compound & system & theory & remark & core-level Si 2p3/2 binding-energy shift (relative to Si bonded to 3 H and N in gaseous SiH3(NMe2), after adding the adsorbate-free surface's work function) [eV] \\
\hline
Mo(110) (clean surface) & Si atom (bonded to 3 H and N, and to 2 Mo of the surface) of intact adsorbed SiH3(NMe2), coverage 0.89 per nm² & PBEsol ΔSCF on r²SCAN+rVV10 geometries & not checked against measurements; at best metastable, as a reacted form is lower & -1.60 \\